[optB86b-vdW on r2SCAN geometries] tetragonal CuAl2 (copper dialuminide) [I4/mcm], copper-site vanadium, rich limits from the elemental reference phases or the onset of spontaneous vacancy formation, neglecting secondary compound phases (remark: not checked against measurements): solution energy (Cu-rich, V from bulk V) = 1.14 eV, solution energy (Al-rich, V from bulk V) = 0.66 eV
[r2SCAN on HSE06 geometries] rutile (titanium dioxide), vacant oxygen site next to titanium-site magnesium, charge -1, spin 1/2, about C1 symmetry, nucleus: O with 3 Ti at 1.88 to 2.04 Å, 2.04 Å from the atom with the most spin, mean of 2 alike: net spin on the atom (in its Voronoi cell) = 0.010 electrons
[PBEsol on rescaled r2SCAN geometries] hexagonal TaSi2 (tantalum disilicide) [P6_222], suspended (0001)-oriented film, 1.75 nm in thickness,, 8-atomic-layer-thick film: density of states at the Fermi level = 0.607 states/(eV atom)
[r2SCAN ΔSCF on HSE06 geometries] SiO2 on Si(001), Si atom (bonded to 3 O at 1.64 to 1.69 Å and 1 S at 2.00 Å; bonded to the added S; 3.1 Å into the amorphous SiO2 from the interface) at a Si dangling bond (backed by three O) with added S (charge -1; 2.9 Å into the amorphous SiO2 from the interface) in a stack (remark: atoms' shifts narrowly missed their lab check; one small model of the interface; the frozen core made Si's shifts 12% too large in test molecules; includes this model's interface dipole): core-level Si 2p binding-energy shift (relative to the mean line inside the Si without the defect) = 1.92 eV
[transition-state theory on HSE06-D3(BJ)//r2SCAN+rVV10] HfF4(100), ligand transfer F* + SiCl4 → Cl* + SiFCl3, which hands Cl to a top Hf atom (originally bonded to 6 F; already with 1 Cl in place of as many F), 1.52 nm² cell (remark: r2SCAN+rVV10 missed its lab check on barriers): log10 of the rate of crossing the barrier in s⁻¹ (from the gas at 1 Torr, per free site, 150 °C) = -4.5, log10 of the rate of crossing the barrier in s⁻¹ (from the gas at 1 Torr, per free site, 250 °C) = -3.6, log10 of the rate of crossing the barrier in s⁻¹ (from the gas at 1 Torr, per free site, 350 °C) = -2.9, log10 of the rate constant of crossing the barrier in s⁻¹ (from the adsorbed state, 150 °C) = 0.9, log10 of the rate constant of crossing the barrier in s⁻¹ (from the adsorbed state, 250 °C) = 2.9, log10 of the rate constant of crossing the barrier in s⁻¹ (from the adsorbed state, 350 °C) = 4.3
[DD-r2SCAN] wurtzite AlN [P63mc], Mg on Al's site next to Y on Al's site, in its lowest form at each charge (remark: not checked against measurements): lowest principal value of the elastic dipole (positive if it expands the crystal) (charge -1, Fermi level at the valence band top) = 11.0 eV, middle principal value of the elastic dipole (positive if it expands the crystal) (charge -1, Fermi level at the valence band top) = 30.8 eV, highest principal value of the elastic dipole (positive if it expands the crystal) (charge -1, Fermi level at the valence band top) = 32.1 eV
[r2SCAN meta-GGA] Ta4N5 [I4/m], K migration by the interstitial mechanism: Bader charge of K (in the lowest state) = 0.58 e, magnetic moment of K (in the lowest state) = 0 μB, relaxation volume (in the lowest state) = 12.7 Å³, shortest K-N distance (in the lowest state) = 2.34 Å
[rev-vdW-DF2] the reaction CH2NH* → CHNH* + H* on Al/Ru-terminated RuAl(110) (remark: not checked against measurements): reaction energy (each species adsorbed separately) = -0.53 eV
[HSE06 on r2SCAN+rVV10 geometries] layered hexagonal GaN co-doped with 16.7 cat% Mg and 16.7 cat% Hf, held flat, epitaxially strained to the (0001) plane of the wurtzite phase at 0% biaxial strain, single Ga32Mg8Hf8N48 SQS (remark: this method missed its lab check): calculated band gap (counting any defect levels) = 2.7 eV
[CCSD(T)//ωB97X-D3(BJ)] the gas-phase insertion SiCl(CH3)3 + SiHCl → CH3SiHClSiCl(CH3)CH3: reaction enthalpy at 298 K = -181.7 kJ/mol
[TASK on r2SCAN geometries] bulk SiGe (F-43m) in which Be substitutes for 6.25% of the Ge (N_Be = 1.5×10²¹ cm⁻³), non-SOC calculation, ordered alloy host at its undoped r2SCAN lattice constants, periodic neutral impurity array (remark: not checked against measurements): number of free holes per dopant = 2
[HSE06 hybrid DFT] Si vacancy near the interface of SiO2 on the polar faces of 4H-SiC (model 4), 1.3 Å from the SiO2/4H-SiC(000-1) interface (C face, interface 2), on the SiC side, site bonded to 4 C (remark: one site in one model; the defect moves or rebonds away from this site; includes a wider rearrangement of the stack; not converged with the cell's size; this method missed its lab check): transition level above valence band of amorphous SiO2 (+1/-1) = 4.97 eV, transition level below conduction band of amorphous SiO2 (+1/-1) = 2.50 eV